First-principles data

Sr2SnSbAs (P21/m, no. 11) by r2SCAN+rVV10 -> C11 46.5 GPa, C12 17.9 GPa, C13 24.0 GPa, C22 70.1 GPa, C23 29.9 GPa, C33 58.8 GPa
Ba2Cu2GaF12 (P-1) by r2SCAN meta-GGA -> density-of-states mass of conduction electrons 14 m_0, effective density of states for electrons at T = 300 K 1.4e+21 cm^-3, splitting between the lowest CB and the next like-spin CB 0.72 eV, hole effective mass m_h* 14 m_0, m_dh* 9.6 m_0, valence-band effective DOS at 300 K 7.4e+20 cm^-3
Rb2CuHgCl6 (I4/mmm) by r2SCAN+U+rVV10 -> atomic volume 26.8 A^3/atom
lead(IV) sulfide (Pa-3, no. 205) by r2SCAN+rVV10 -> average Bader volume of Pb 25.7 Å^3, average Bader volume of S 28.0 Å^3